Computed values

formula & case & functional & remark & result \\
\hline
slab model of the tetragonal HfO$_2$ (110) surface (P42/nmc, free-standing, 2 cation layers) & Miller indices referred to a 3.6 × 3.6 × 5.2 Å cell, clean surface, symmetry-constrained & HSE06 on r²SCAN+rVV10 geometries & not checked against measurements; keeps its phase only while its symmetry is held; the k-mesh can miss a band edge & VBM depth below the mean vacuum level of the two faces 6.85 eV; average electron affinity (EA) of the top and bottom surfaces 3.68 eV; computed band gap (counting any surface states) 3.2 eV \\
substrate-free Hf$_{0.5}$Zr$_{0.5}$O$_2$ film with a thickness of 6 cation layers, cut parallel to the (100) plane of the polar Pca21 crystal & polar axis: c, ordering: alternate Hf and Zr planes, adsorbate loading per face: 1 HCl per 26 Å² & r²SCAN+rVV10 & the same calculation in HSE06 missed its lab check; sensitive to the arrangement of H; the k-mesh can miss a band edge & ionization energy (IE) from the bulk VBM at the face with positive polarization charge 8.33 eV; depth of the bulk valence band maximum below the vacuum level of the negative polar face 8.56 eV \\
slab model of the monoclinic ZrO$_2$ (001) surface (P21/c, free-standing, 6 cation layers) & O → 2 F substitution, 1 per 27 Å² on each side & one-shot HSE06 on r²SCAN+rVV10 orbitals and geometries & this method missed its lab check; the k-mesh can miss a band edge & mean bulk-based ionization potential (IP) of the top and bottom surfaces 8.45 eV \\